First-principles data

Ba-122 (As$_2$BaFe$_2$), biaxially strained by -1.2% in the (001) plane; MACE-MPA-0 (machine-learned potential); energy relative to the unstrained cell: 1.424 meV/atom; mean in-plane stress, positive in tension: -1.001 GPa
GeHfSiTi (Pm, no. 6), biaxially strained by -3% in the (001) plane; DFT (PBEsol) (remark: doubtful); energy relative to the unstrained cell: 23.96 meV/atom
IrCo2 (C2/c), -0.75% biaxial strain in the (001) plane; MACE-MPA-0 (machine-learned potential); energy relative to the unstrained cell: 2.164 meV/atom; mean in-plane stress, positive in tension: -3.872 GPa
HgS$_2$Zn (P3m1, no. 156), biaxially strained by -0.8% in the (0001) plane; Stillinger-Weber (force field); energy relative to the unstrained cell: 1.213 meV/atom; mean in-plane stress, positive in tension: -1.086 GPa
Li4Mg2SiSn (Cmm2), -1% uniaxial strain along [001]; MACE-MPA-0 (machine-learned potential); energy relative to the unstrained cell: 0.145 meV/atom; uniaxial stress, positive in tension: -0.277 GPa
GeO$_4$Sn (Cmmm, no. 65), -0.8% [100] uniaxial strain; rigid-ion Morse (force field); energy relative to the unstrained cell: 0.821 meV/atom; uniaxial stress, positive in tension: -3.106 GPa
perovskite GeMgO$_3$, biaxially strained by +1% in the (001) plane; SevenNet-l3i5 (machine-learned potential); energy relative to the unstrained cell: 2.178 meV/atom; mean in-plane stress, positive in tension: 3.594 GPa
zinc-blende GaN (F-43m), -0.75% biaxial strain in the (001) plane; Tersoff (force field); energy relative to the unstrained cell: 1.035 meV/atom; mean in-plane stress, positive in tension: -1.948 GPa
CSi$_7$ (P3m1, no. 156), +1.6% [11-20] uniaxial strain; PW91 (remark: doubtful: it includes the strain energy of another functional's geometry); energy relative to the unstrained cell: 1.711 meV/atom
KNbO3 (P4mm), +0.75% biaxial strain in the (001) plane; DFT (LDA); energy relative to the unstrained cell: 1.701 meV/atom; mean in-plane stress, positive in tension: 3.180 GPa
cubic BaTiO3 (Pm-3m), -1.2% biaxial strain in the (001) plane; DFT (r2SCAN); energy relative to the unstrained cell: 4.424 meV/atom; mean in-plane stress, positive in tension: -4.440 GPa
Ag$_3$Se$_2$Tl (C2/m, no. 12), biaxially strained by -0.8% in the (001) plane; DFT (r2SCAN); energy relative to the unstrained cell: 0.455 meV/atom; mean in-plane stress, positive in tension: -0.371 GPa
cubic O$_3$Re, biaxially strained by +1% in the (110) plane; PET-OMat-S (machine-learned potential); energy relative to the unstrained cell: 3.474 meV/atom; mean in-plane stress, positive in tension: 4.025 GPa
Au$_2$CuSn$_3$ (Cm, no. 8), biaxially strained by -1% in the (010) plane; DFT (r2SCAN); energy relative to the unstrained cell: 1.568 meV/atom; mean in-plane stress, positive in tension: -1.223 GPa
HfMoN$_2$ (P-3m1, no. 164), biaxially strained by +2% in the (0001) plane; DFT (LDA) (remark: doubtful); energy relative to the unstrained cell: 14.96 meV/atom
AlInO$_6$Sc$_2$ (R3, no. 146), biaxially strained by +1.5% in the (0001) plane; DFT (PBE) (remark: doubtful: it includes the strain energy of another functional's geometry); energy relative to the unstrained cell: -10.46 meV/atom